Simulation summary

1. α-cristobalite SiO2(101) with 4.9 single silanols per nm², reaction O-AlEt2* + N2H4 → O-AlEt(NHNH2)* + C2H6 (co-reactant's ligand exchange; following O-H* + AlEt3 → O-AlEt2* + C2H6; the grafted Al is bonded to one O and one OH of the surface), 1.63 nm² cell: HSE06-D3(BJ)//r²SCAN+rVV10 (remark: r2SCAN+rVV10 missed its lab check on barriers) energy barrier relative to the adsorbed reactants 0.90 eV, relative energy of the TS (separated reactants = 0) -0.32 eV, reverse activation energy relative to the adsorbed products 0.54 eV